Within r²SCAN, the 12 non-hydroxyl O atoms (those within 4 Å of the defect) at interstitial H (charge -1; as a hydroxyl; nearest metals Ga at 2.4 Å, Zn at 2.7 Å, In at 2.7 Å, In at 2.9 Å and Ga at 2.9 Å) in amorphous InGaZnO4 of low density (4.75 g/cm³) (remark: not checked against measurements; a learned potential made the glass; it may ionize in a larger cell; metals trap two of the electrons, and in HSE06 such forms are almost never as stable as charge +1; without the cell's charged background, about 0.2 eV higher per unit of positive charge) is found to have a mean initial-state O 1s core-level shift (CLS) in binding energy vs. the same atoms without the defect of -0.21 eV.